formula; space group; case; theory; remark; result
TaNb2Al9; C2/m; -; optB88-vdW; doubtful: it includes the strain energy of another functional's geometry; E_form -0.37 eV/atom
YNiCuZn(11-20) slab; R3m; 6.2 Å thin film; DFT (LDA); -; density of electronic states g(E) within roughly 0.2 eV on either side of the Fermi level 0.508 states/eV per atom
SrPdSb(11-20) slab; P63/mmc; 6.7 Å thin film; DFT (r2SCAN); -; density of electronic states g(E) within roughly 0.4 eV on either side of the Fermi level 0.883 states/eV per atom
Mg3HgTe4; P-43m; -; PET-OMat-S (machine-learned potential); -; "arithmetic mean of the Voigt and Reuss shear moduli 10.83 GPa; Hill-averaged Young's modulus 29.40 GPa; elastic constant C11 42.44 GPa; elastic constant C12 30.10 GPa; elastic constant C44 15.79 GPa; Poisson's ratio (Voigt–Reuss–Hill average) 0.357"
SnSi6C2Ge5; P1; P substituting for Ge (site 1 of 5), 1 in 10; DFT (r2SCAN); -; density of electronic states g(E) within roughly 0.4 eV on either side of the Fermi level 0.134 states/eV per atom
Ti4Nb3N7; C2/m; neutral Ti vacancy (site 2 of 2), 42-atom cell; HISS; -; density of electronic states g(E) within roughly 0.4 eV on either side of the Fermi level 0.243 states/eV per atom
Mn4Ir2Co4NiPdGa4; I-42m; -; MACE-MPA-0 (machine-learned potential); -; "arithmetic mean of the Voigt and Reuss shear moduli 69.39 GPa; Hill-averaged Young's modulus 184.5 GPa; highest phonon frequency at q = 0 for the cell used in the calculation 251.0 cm⁻¹; mixing energy relative to Mn2IrCo2NiGa2 and Mn2IrCo2PdGa2 in the P-4m2 structure -0.878 meV atom⁻¹; Poisson's ratio (Voigt–Reuss–Hill average) 0.330; aggregate compressional wave velocity VP 5.155 km/s"
Ru2CuAl3(100) slab; P4/nmm; 6.3 Å thin film; DFT (PBEsol); -; calculated band gap Eg 0.00 eV
ZrTi2Sn2S10; P3m1; N(S) defect (site 6 of 10), sublattice concentration 1/30; MACE-MPA-0+D3(BJ) (machine-learned potential); -; ΔE_sub 2.29 eV
Sr2Cu3O5; Cmmm; C substituting for O (site 1 of 3), 5% C; DFT (r2SCAN); -; density of electronic states g(E) within roughly 0.4 eV on either side of the Fermi level 0.321 states/eV per atom
In4Se3S; P2/m; free-standing 2D crystal, 1L; vdW-DF2; doubtful; ionisation energy 6.37 eV
Ag5Cu6Al; Cm; H(i)⁰ defect, 36-atom supercell, referenced to the pure elements; r2SCAN+SOC; doubtful: it includes the strain energy of another functional's geometry; E_f 0.39 eV
K2AgVSe4(100) slab; Fddd; 5.9 Å thin film; DFT (r2SCAN); -; largest local spin magnetic moment μ_spin 1.913 Bohr magnetons
Ba2Ag2CoO2Se2(100) slab; I4/mmm; 6.0 Å thin film; SevenNet-0 (machine-learned potential); -; specific surface energy 0.62 J/m2
CsMg4As3; P4/mmm; S substituting for As (8-fold site), 1 in 12; hybrid DFT (HSE06); doubtful; "total magnetic moment per cell 0.000 Bohr magnetons; largest local spin magnetic moment μ_spin 0.000 Bohr magnetons"
dinickel germanide (Ni2Ge); P63/mmc; Ta(Ge) defect, with 25% tantalum; DFT (PBEsol); -; density of electronic states g(E) within roughly 0.4 eV on either side of the Fermi level 0.651 states/eV per atom
Mg2Ag3In; Cmmm; H(i)⁰ defect, 36-atom supercell, referenced to the pure elements; hybrid DFT (HSE06); doubtful: it includes the strain energy of another functional's geometry; E_f 0.65 eV
Cd4ZnHgS6; Cm; -; DFT (r2SCAN); doubtful: the k-mesh, or the interpolation on it, may be too coarse; "reflectivity at 589 nm 19.74 %; refractive index at 589 nm 2.574"
Zr2N2BrI; Pmm2; -; HSE06+D3; -; cell volume per atom 23.3 Å^3/atom
Ta2TiSiC4; P3m1; -; DFT (PBEsol); -; frequency of the lowest Γ-point optical mode (negative values denote imaginary frequencies) 59.54 cm⁻¹
HfCrP(001) slab; Pnma; 7.5 Å thin film; DFT (PBEsol); -; "mean nearest-neighbor separation 2.455 Å; slab thickness d between the centres of the outermost atoms 6.100 Å; shortest interatomic distance 2.362 Å"
Ge2Si7C; R3m; -; PET-OMAD-S (machine-learned potential); without LO-TO splitting; highest-frequency Γ mode without LO–TO splitting 734 cm⁻¹
Pt3Ag7; Pmm2; (110) surface, 4.6 Å film; hybrid DFT (HSE06); doubtful; density of electronic states g(E) within roughly 0.2 eV on either side of the Fermi level 0.371 states/eV per atom
La2Ru2Al; Immm; -; hybrid DFT (HSE06); -; density of electronic states g(E) within roughly 0.4 eV on either side of the Fermi level 0.493 states/eV per atom